RPBE//rev-vdW-DF2 run on reaction Ru(CH2CHCH2)2(cod)(g) + 28 H2O(g) → Ru(s) + 14 CO2(g) + 39 H2(g), cod: 1,5-cyclooctadiene (remark: this method missed its lab check, putting depositions too far uphill) finished: ΔE_elec of reaction = 11.14 eV, ΔrG at 200 °C, pi = 1 bar for every gas = -8.53 eV, ΔrG at 300 °C, pi = 1 bar for every gas = -11.18 eV, ΔrG at 400 °C, pi = 1 bar for every gas = -13.94 eV
r2SCAN+rVV10//rev-vdW-DF2 run on reaction MoH2Cp2(g) + 10 O2(g) → Mo(s) + 10 CO2(g) + 6 H2(g) (remark: this method missed its lab check, putting depositions too far uphill) finished: ΔE_elec of reaction = -39.61 eV, ΔrG at 200 °C, pi = 1 bar for every gas = -42.85 eV, ΔrG at 300 °C, pi = 1 bar for every gas = -43.41 eV, ΔrG at 400 °C, pi = 1 bar for every gas = -43.98 eV